Calculated properties

1. TaMoCo (#107): HSE06 (remark: doubtful) B<sub>0</sub> 214 GPa
2. Co<sub>3</sub>Pt<sub>5</sub> (#123): PBEsol C<sub>11</sub> 480.4 GPa, C<sub>12</sub> 123.0 GPa, C<sub>13</sub> 197.6 GPa, C<sub>33</sub> 359.1 GPa, C<sub>44</sub> 133.0 GPa, Voigt-Reuss-Hill Poisson ratio ν<sub>VRH</sub> 0.303
3. C<sub>3</sub>Te<sub>2</sub> (#64), at 2 GPa: r2SCAN+D3(BJ) atomic volume 21.5 Å3/atom
4. Sn<sub>5</sub>Ge<sub>10</sub>Pb (#156): PBEsol density of states N(E) averaged over approximately E<sub>F</sub> ± 0.4 eV 0.141 states/eV per atom